When tetragonal Sr2Fe2OS2Cl2 (space group I4/mmm, No. 139) is calculated with MACE-MPA-0 (machine-learned potential), the G_VRH is 15.18 GPa, the VRH-averaged elastic modulus E is 41.66 GPa, the elastic stiffness constant C11 is 71.66 GPa, the elastic stiffness constant C12 is 56.49 GPa, the elastic stiffness constant C13 is 35.97 GPa and the elastic stiffness constant C33 is 89.93 GPa.
When tetragonal Pb4CdTe5 (space group I4/m, No. 87) is calculated with PET-OMat-S (machine-learned potential), the G_VRH is 17.23 GPa, the VRH-averaged elastic modulus E is 45.19 GPa, the elastic stiffness constant C11 is 73.59 GPa, the elastic stiffness constant C12 is 34.98 GPa, the elastic stiffness constant C13 is 14.04 GPa and the elastic stiffness constant C33 is 86.52 GPa.
When YGaAl3N5 (space group Imm2) is calculated with PET-OMat-S (machine-learned potential) (remark: doubtful: the cell is unstable against strain in DFT), the G_VRH is 58.01 GPa, the VRH-averaged elastic modulus E is 155.6 GPa, the VRH Poisson's ratio is 0.341, the polycrystalline P-wave velocity is 7.557 km s⁻¹, the isotropic aggregate V_S is 3.712 km s⁻¹ and the Debye temperature (elastic) is 538.9 K.
We ran DFT-PBEsol on triclinic CuAgHgSiSeTe3 (space group P1, No. 1) and found that its G_VRH is 18.26 GPa, its VRH-averaged elastic modulus E is 49.09 GPa, its VRH Poisson's ratio is 0.344, its polycrystalline P-wave velocity is 3.432 km s⁻¹, its isotropic aggregate V_S is 1.674 km s⁻¹ and its Debye temperature (elastic) is 185.6 K.
When monoclinic Ni6Au3Zn2Cu (space group C2/m, No. 12) is calculated with PET-OMat-S (machine-learned potential), the G_VRH is 49.54 GPa, the VRH-averaged elastic modulus E is 134.8 GPa, the maximum zone-centre vibrational frequency of the computational cell is 232.6 cm⁻¹, the ΔH_mix relative to Ni2AuZn (P4/mmm) and Ni2AuCu (P4/mmm) is 5.286 meV per atom, the VRH Poisson's ratio is 0.360 and the polycrystalline P-wave velocity is 4.343 km s⁻¹.
When monoclinic Au2HgSnS3Te (space group Cm, No. 8) is calculated with PET-MAD-S 1.6 (machine-learned potential), the G_VRH is 9.18 GPa, the VRH-averaged elastic modulus E is 24.51 GPa, the VRH Poisson's ratio is 0.335, the polycrystalline P-wave velocity is 2.260 km s⁻¹, the isotropic aggregate V_S is 1.125 km s⁻¹ and the Debye temperature (elastic) is 125.5 K.
We ran SevenNet-l3i5 (machine-learned potential) on tetragonal MnSiAl (space group P42/mmc, No. 131) and found that its G_VRH is 47.81 GPa, its VRH-averaged elastic modulus E is 130.0 GPa, its elastic stiffness constant C11 is 278.4 GPa, its elastic stiffness constant C12 is 54.91 GPa, its elastic stiffness constant C13 is 121.0 GPa and its elastic stiffness constant C33 is 241.1 GPa.
We ran PET-MAD-S 1.6 (machine-learned potential) on Sc3Ga2N5 (space group C2/m) and found that its G_VRH is 126.4 GPa, its VRH-averaged elastic modulus E is 316.7 GPa, its VRH Poisson's ratio is 0.253, its polycrystalline P-wave velocity is 8.419 km s⁻¹, its isotropic aggregate V_S is 4.840 km s⁻¹ and its Debye temperature (elastic) is 728.5 K.
When BaLa2Zn2 (space group Cmmm) is calculated with PET-OMat-S (machine-learned potential), the G_VRH is 9.07 GPa, the VRH-averaged elastic modulus E is 21.92 GPa, the VRH Poisson's ratio is 0.209, the polycrystalline P-wave velocity is 2.139 km s⁻¹, the isotropic aggregate V_S is 1.298 km s⁻¹ and the Debye temperature (elastic) is 132.2 K.
We ran DFT-PBEsol on trigonal Ca2ZnF6 (space group P-3m1, No. 164) and found that its G_VRH is 34.53 GPa, its VRH-averaged elastic modulus E is 92.50 GPa, its elastic stiffness constant C11 is 125.8 GPa, its elastic stiffness constant C12 is 68.67 GPa and its elastic stiffness constant C13 is 81.57 GPa.
When orthorhombic In3AlAs3Sb (space group Pmm2, No. 25) is calculated with PET-MAD-S 1.6 (machine-learned potential), the G_VRH is 27.16 GPa, the VRH-averaged elastic modulus E is 69.92 GPa, the VRH Poisson's ratio is 0.287, the Vickers hardness predicted by an empirical model is 4.101 GPa, the polycrystalline P-wave velocity is 4.159 km s⁻¹ and the isotropic aggregate V_S is 2.272 km s⁻¹.
When tetragonal TiTaGe (space group I4/mmm, No. 139) is calculated with MACE-MPA-0 (machine-learned potential), the G_VRH is 43.18 GPa, the VRH-averaged elastic modulus E is 118.4 GPa, the elastic stiffness constant C11 is 170.0 GPa, the elastic stiffness constant C12 is 162.7 GPa, the elastic stiffness constant C13 is 103.8 GPa and the elastic stiffness constant C33 is 309.8 GPa.
When cubic Si3GeC4 (space group P-43m, No. 215) is calculated with DFT-r2SCAN, the G_VRH is 192.3 GPa, the VRH-averaged elastic modulus E is 446.0 GPa, the maximum zone-centre vibrational frequency of the computational cell is 819.3 cm⁻¹, the ΔH_mix relative to SiC (F-43m) and GeC (F-43m) is 5.812 meV per atom, the VRH Poisson's ratio is 0.160 and the Vickers hardness predicted by an empirical model is 29.04 GPa.
When hexagonal BaNiCu (space group P-6m2, No. 187) is calculated with PET-OMat-S (machine-learned potential), the G_VRH is 23.60 GPa, the VRH-averaged elastic modulus E is 60.90 GPa, the elastic stiffness constant C11 is 85.88 GPa, the elastic stiffness constant C12 is 42.05 GPa, the elastic stiffness constant C13 is 25.77 GPa and the elastic stiffness constant C33 is 79.21 GPa.
We ran PET-MAD-S 1.6 (machine-learned potential) on trigonal Al2WO6 (space group P-31m, No. 162) and found that its G_VRH is 173.2 GPa, its VRH-averaged elastic modulus E is 424.0 GPa, its elastic stiffness constant C11 is 462.6 GPa, its elastic stiffness constant C12 is 139.9 GPa, its elastic stiffness constant C13 is 168.8 GPa and its elastic stiffness constant C33 is 424.0 GPa.
When monoclinic NbAgAu3 (space group Cm, No. 8) is calculated with PET-OMat-S (machine-learned potential), the G_VRH is 31.39 GPa, the VRH-averaged elastic modulus E is 87.45 GPa, the maximum zone-centre vibrational frequency of the computational cell is 163.9 cm⁻¹, the ΔH_mix relative to NbAu4 (I4/m) and NbAg4 (I4/m) is -31.97 meV per atom, the VRH Poisson's ratio is 0.393 and the polycrystalline P-wave velocity is 3.469 km s⁻¹.
We ran PET-MAD-S 1.6 (machine-learned potential) on trigonal MgHgBe2Te4 (space group P3m1, No. 156) and found that its G_VRH is 20.39 GPa, its VRH-averaged elastic modulus E is 52.98 GPa, its elastic stiffness constant C11 is 68.11 GPa, its elastic stiffness constant C12 is 28.66 GPa, its elastic stiffness constant C13 is 25.84 GPa and its elastic stiffness constant C33 is 104.0 GPa.
When chalcopyrite CuGaSe2 (space group I-42d) (at 0.5 GPa) is calculated with DFT-PBEsol, the G_VRH is 30.68 GPa, the VRH-averaged elastic modulus E is 80.74 GPa, the elastic stiffness constant C11 is 98.69 GPa, the elastic stiffness constant C12 is 60.36 GPa and the elastic stiffness constant C13 is 60.24 GPa.
When tetragonal WTi2Al (space group P42/mmc, No. 131) is calculated with PET-OMAD-S (machine-learned potential), the G_VRH is 62.80 GPa, the VRH-averaged elastic modulus E is 165.1 GPa, the elastic stiffness constant C11 is 252.5 GPa, the elastic stiffness constant C12 is 99.65 GPa, the elastic stiffness constant C13 is 83.22 GPa and the elastic stiffness constant C33 is 297.6 GPa.
When AgSeO3 (space group P-1) is calculated with rVV10, the G_VRH is 9.12 GPa, the VRH-averaged elastic modulus E is 24.85 GPa and the VRH Poisson's ratio is 0.362.
When Ti3CoRh2 (space group P4/mmm) is calculated with PET-OMat-S (machine-learned potential), the G_VRH is 53.89 GPa, the VRH-averaged elastic modulus E is 146.6 GPa, the elastic stiffness constant C11 is 254.8 GPa, the elastic stiffness constant C12 is 116.5 GPa, the elastic stiffness constant C13 is 147.2 GPa and the elastic stiffness constant C33 is 235.5 GPa.
When monoclinic In2AlPSb2 (space group Cm, No. 8) is calculated with DFT-PBEsol, the G_VRH is 26.74 GPa, the VRH-averaged elastic modulus E is 68.75 GPa, the VRH Poisson's ratio is 0.285, the Vickers hardness predicted by an empirical model is 4.038 GPa and the polycrystalline P-wave velocity is 4.216 km s⁻¹.
When orthorhombic NbMo (space group Cmmm, No. 65) is calculated with PET-OMAD-S (machine-learned potential), the G_VRH is 58.84 GPa, the VRH-averaged elastic modulus E is 160.9 GPa, the VRH Poisson's ratio is 0.367, the polycrystalline P-wave velocity is 5.404 km s⁻¹, the isotropic aggregate V_S is 2.474 km s⁻¹ and the Debye temperature (elastic) is 327.3 K. Experiment gives Nb0.5Mo0.5 (alloy, bcc, Im-3m) a Debye temperature of 380 K (calorimetric).
We ran SevenNet-0 (machine-learned potential) on HfGeO4 (space group C2/m) and found that its G_VRH is 40.74 GPa, its VRH-averaged elastic modulus E is 111.6 GPa, its VRH Poisson's ratio is 0.369, its polycrystalline P-wave velocity is 5.438 km s⁻¹, its isotropic aggregate V_S is 2.474 km s⁻¹ and its Debye temperature (elastic) is 352.2 K.
When rhombohedral Ti2NbMo3N6 (space group R3, No. 146) is calculated with PET-OMat-S (machine-learned potential), the G_VRH is 181.5 GPa, the VRH-averaged elastic modulus E is 454.5 GPa, the elastic stiffness constant C11 is 473.2 GPa, the elastic stiffness constant C12 is 175.5 GPa, the elastic stiffness constant C13 is 207.2 GPa and the elastic stiffness constant C33 is 668.0 GPa.
We ran MACE-MPA-0 (machine-learned potential) on tetragonal TaRu2Pt (space group I-4m2, No. 119) and found that its G_VRH is 134.6 GPa, its VRH-averaged elastic modulus E is 348.0 GPa, its elastic stiffness constant C11 is 397.3 GPa, its elastic stiffness constant C12 is 232.8 GPa, its elastic stiffness constant C13 is 209.8 GPa and its elastic stiffness constant C33 is 417.6 GPa.
We ran SevenNet-l3i5 (machine-learned potential) on tetragonal MoPt2Au (space group P4/mmm, No. 123) and found that its G_VRH is 49.54 GPa, its VRH-averaged elastic modulus E is 134.6 GPa, its elastic stiffness constant C11 is 281.6 GPa, its elastic stiffness constant C12 is 84.87 GPa, its elastic stiffness constant C13 is 118.0 GPa and its elastic stiffness constant C33 is 217.8 GPa.
We ran DFT-PBEsol on hexagonal SrO (space group P63/mmc, No. 194) and found that its G_VRH is 48.57 GPa, its VRH-averaged elastic modulus E is 123.5 GPa, its elastic stiffness constant C11 is 154.7 GPa, its elastic stiffness constant C12 is 68.47 GPa and its elastic stiffness constant C13 is 33.82 GPa. In the lab, SrO (Fm-3m) shows a shear modulus of 58.1 GPa (298 K). In the lab, SrO (cubic, Fm-3m) shows a Young's modulus of 143 GPa (polycrystal, 293 K, isotropic average from single-crystal data).
When cubic Cu3Ti (space group Fm-3m, No. 225) is calculated with PET-OMat-S (machine-learned potential), the G_VRH is 37.76 GPa, the VRH-averaged elastic modulus E is 103.8 GPa, the elastic stiffness constant C11 is 149.2 GPa, the elastic stiffness constant C12 is 131.5 GPa, the elastic stiffness constant C44 is 87.99 GPa and the VRH Poisson's ratio is 0.374.
We ran PET-OMAD-S (machine-learned potential) on rhombohedral Nb3Ta2Mo2 (space group R-3m, No. 166) and found that its G_VRH is 47.93 GPa, its VRH-averaged elastic modulus E is 132.3 GPa, its elastic stiffness constant C11 is 240.1 GPa, its elastic stiffness constant C12 is 152.1 GPa, its elastic stiffness constant C13 is 155.3 GPa and its elastic stiffness constant C33 is 245.6 GPa.
When tetragonal SbAsO4 (space group I41/a, No. 88) is calculated with DFT (LDA) (remark: doubtful: the cell is unstable against strain in DFT), the G_VRH is 37.35 GPa, the VRH-averaged elastic modulus E is 103.3 GPa, the elastic stiffness constant C11 is 213.3 GPa, the elastic stiffness constant C12 is 156.2 GPa, the elastic stiffness constant C13 is 100.5 GPa and the elastic stiffness constant C33 is 193.3 GPa.
When trigonal BaPb2S3 (space group P-3m1, No. 164) is calculated with DFT-PBEsol, the G_VRH is 28.85 GPa, the VRH-averaged elastic modulus E is 73.69 GPa, the elastic stiffness constant C11 is 90.64 GPa, the elastic stiffness constant C12 is 29.80 GPa and the elastic stiffness constant C13 is 43.87 GPa.